Computed values

formula & symmetry & case & method & remark & result \\
\hline
Mg2Cu3S4Te & R3m & +3% uniaxial strain along [0001], other dimensions held & r²SCAN & without LO-TO splitting & highest Γ-point phonon frequency 395 cm-1 \\
AuGaTe$_2$ & I$\bar{4}$2d, no. 122 & - & AM05 & - & V/N 30.7 Å3/atom \\
Na$_2$ZrF$_6$ & P$\bar{3}$1m, no. 162 & - & GGA-PBEsol & - & C$_{44}$ 33.45 GPa; polycrystalline Poisson's ratio ν (Hill average) 0.274; v$_L$ (polycrystal) 4.700 km/s; transverse wave speed c$_T$ in a polycrystalline solid 2.622 km/s; Θ$_D$ (elastic) 360.1 K \\
PtRhCuAl$_3$ & Pmm2, no. 25 & - & PET-OMAD-S (machine-learned potential) & without LO-TO splitting & highest Γ-point phonon frequency 373 cm-1 \\
CaMg2Cu2 & I4/mmm & - & HSE & - & formation energy from the elements -0.08 eV atom⁻¹ \\
Ba$_2$SiGeO$_6$ & P2$_1$, no. 4 & - & MACE-MPA-0 (machine-learned potential) & - & transverse wave speed c$_T$ in a polycrystalline solid 2.407 km/s; Θ$_D$ (elastic) 308.7 K \\
Ca$_2$AgO$_6$I & R3, no. 146 & [1$\bar{1}$00] axis strained uniaxially by +4.5% & DD-r2SCANH & - & computed band gap 3.88 eV \\
Au$_3$Sb & I4/mmm, no. 139 & - & HSE & - & formation energy from the elements 0.08 eV atom⁻¹ \\
K$_2$Ca$_2$BiAs & P4mm, no. 99 & +1.5% isotropic strain within the (001) plane & GGA-PBEsol & - & V/N 36.6 Å3/atom \\
MgZn3Se2Te2 & Cm & - & GGA-PBEsol & - & K$_0$ 51 GPa \\
TaIr$_2$Cu & I4/mmm, no. 139 & - & r²SCAN & - & V/N 14.4 Å3/atom \\
Mg$_2$Cd$_2$HgTe$_5$ & R3m, no. 160 & - & LDA & - & harmonic mean of the directional hole effective masses 0.129 m_0 \\